r2SCAN+rVV10 predicts that Rb2MoBr6 in I4/mmm has an enthalpy of formation of -1.3 eV/atom.
DFT-r2SCAN gives Li4Mg2Os2O9 in C2/m an enthalpy of formation of -1.9 eV/atom.
r2SCAN+rVV10 gives Fe$_{2}$VO$_{5}$ in C2/m an enthalpy of formation of -2.0 eV/atom.
DFT-r2SCAN predicts that GdGaF6 in R-3 has an enthalpy of formation of -3.6 eV/atom.
DFT-r2SCAN gives RbZn4TlSb4 in C2 (no spin) an enthalpy of formation of -0.2 eV/atom.
r2SCAN+rVV10 gives Zn$_{2}$In$_{2}$S$_{5}$ in P6$_{3}$mc an enthalpy of formation of -0.8 eV/atom.
r2SCAN+rVV10 predicts that Si$_{2}$O$_{3}$ClF in R3m has an enthalpy of formation of -2.8 eV/atom.
DFT-r2SCAN gives K$_{2}$C$_{2}$O$_{5}$ in P2$_{1}$ an enthalpy of formation of -1.8 eV/atom.
r2SCAN+rVV10 gives Cs6Cu3Cl10 in P1 an enthalpy of formation of -1.7 eV/atom.
HSE06+D3 predicts that ZnGa$_{2}$SiSb$_{4}$ in I$\bar{4}$2m has an enthalpy of formation of -0.1 eV/atom.
DFT-r2SCAN gives CeFe2AsN in Cmcm, No. 63 an enthalpy of formation of -0.8 eV/atom.
r2SCAN+rVV10 gives BeHPO4·5H2O in P1 an enthalpy of formation of -1.5 eV/atom.
Measurements on ZrO2 (phase not stated) find a formation enthalpy of -1100 kJ/mol, or -3.8 eV/atom (298 K). DFT-PBE gives ZrO2 in I4/m an enthalpy of formation of -3.3 eV/atom.
r2SCANh gives BaCuSF in P4/nmm an enthalpy of formation of -2.3 eV/atom.
Experiment gives MgSO4·H2O (C2/c) a formation enthalpy of -1.854 eV/atom (monoclinic, 298 K). DFT-HSE06 predicts that kieserite (MgSO$_{4}$·H$_{2}$O) has an enthalpy of formation of -1.7 eV/atom.
r2SCAN+rVV10 gives NaTl2VSe4 in I-42m an enthalpy of formation of -0.7 eV/atom.
DFT-r2SCAN predicts that KNa2CuO2 in Pnnm has an enthalpy of formation of -1.2 eV/atom.
DFT-r2SCAN gives V$_{2}$MoO$_{6}$ in C2/m an enthalpy of formation of -2.4 eV/atom.
r2SCAN+rVV10 gives DyBi$_{2}$O$_{4}$Cl in P4/mmm an enthalpy of formation of -2.3 eV/atom.
DFT-r2SCAN predicts that YbYSc2O6 in P21/m has an enthalpy of formation of -3.7 eV/atom.
DFT-r2SCAN gives Sr$_{2}$Ir$_{3}$Al in P6$_{3}$/mmc an enthalpy of formation of -0.4 eV/atom.
DFT-r2SCAN predicts that LaPdBi in P63mc has an enthalpy of formation of -1.0 eV/atom.
Measurements on LuOCl (phase not stated) find a formation enthalpy of -227 kcal/mol, or -3.28 eV/atom (298 K). DFT-r2SCAN predicts that LuOCl in C2/m has an enthalpy of formation of -3.3 eV/atom.
DFT-r2SCAN predicts that Cu$_{5}$Sn$_{2}$S$_{7}$ in C2 has an enthalpy of formation of -0.4 eV/atom.